| compound | space group | case | experimental value | functional | result |
|---|---|---|---|---|---|
| triclinic In2Ga7AlAs10 | P1 | Zn substitutional on Ga | - | the study of a defect (r²SCAN+rVV10, against HSE06's band edges) | defect's formation energy in mid-gap, under the growth that favours it -0.20 eV |
| tetragonal VCr2 | I4/mmm | (100)-oriented surface | - | r²SCAN | work function 3.59 eV |
| triclinic La2Tm3Ru2 | P-1 | (100)-oriented surface | - | r²SCAN | work function 2.65 eV |
| orthorhombic Bi2O3 | Cmcm | - | Bi2O3 (α, P21/c): density 9.39 g/cm³; Bi2O3 (β, tetragonal, P-421c): band gap 2.58 eV | HSE06 | computed least direct gap 3.51 eV; density 8.33 g/cm³; energy above competing phases 24 meV/atom |